BaCoNb2O8 (space group P-1) was studied in r2SCAN+U, where its elastic stiffness constant C11 equals 71.5 GPa, its elastic stiffness constant C12 equals 27.1 GPa, its elastic stiffness constant C13 equals 35.9 GPa, its elastic stiffness constant C22 equals 143 GPa, its elastic stiffness constant C23 equals 31.6 GPa and its elastic stiffness constant C33 equals 103 GPa.
In experiments on CuPtAsS2 (daomanite, Ama2), the density is 7.57 g/cm³. CuPtAsS2 (space group Cmc21) was studied in r2SCAN meta-GGA, where its G equals 52.6 GPa, its E equals 138 GPa, its ν equals 0.31, its ρ equals 7.55 g/cm^3, its bulk modulus equals 119 GPa and its universal anisotropy factor A_U equals 0.46.
Ba2HfIrO6 (space group R-3m) was studied in r2SCAN meta-GGA, where its ⟨q_Bader⟩(Ba) equals 1.61 e, its ⟨q_Bader⟩(Hf) equals 2.58 e, its ⟨q_Bader⟩(Ir) equals 1.70 e and its ⟨q_Bader⟩(O) equals -1.25 e.
Within r2SCAN meta-GGA, EuRuO4 (space group Pbcn) is found to have a ⟨q_Bader⟩(Eu) of 2.12 e, a ⟨q_Bader⟩(Ru) of 2.14 e and a ⟨q_Bader⟩(O) of -1.07 e.
La2PtTe (space group P63/mmc) was studied in r2SCAN+rVV10, where its mean atomic volume equals 31 Å3/atom.
Y2C electride was studied in r2SCAN+rVV10, where its Y 4d projected DOS at the Fermi level (states/eV per Y atom) equals 0.51 and its C 2p projected DOS at the Fermi level (states/eV per C atom) equals 0.065.
Within r2SCAN meta-GGA, ZrCoGa5 (space group P4/mmm) is found to have a principal EFG component V_zz at the Zr site of -2.55 ×10²¹ V/m², an EFG asymmetry parameter η at the Zr site of 0.00, a Zr quadrupolar coupling magnitude of 10.9 MHz, a frequency of the uppermost Zr NQR line of 3.26 MHz, a principal EFG component V_zz at the Co site of 0.40 ×10²¹ V/m² and an EFG asymmetry parameter η at the Co site of 0.00.
Y(SH)2Cl (space group P21/m) was studied in r2SCAN+rVV10 shifted to the HSE06 gap, where its direct absorption edge (α = 1 μm⁻¹) equals 3.83 eV, its computed onset–gap separation (E_onset − E_gap) equals 0.57 eV, its direct absorption edge (α = 10 μm⁻¹) equals 5.06 eV, its α at 589 nm (direct transitions only) equals 0.00 per μm and its ideal solar conversion efficiency of a 0.5 micron thick PV cell without phonon-assisted absorption equals 0.4 %.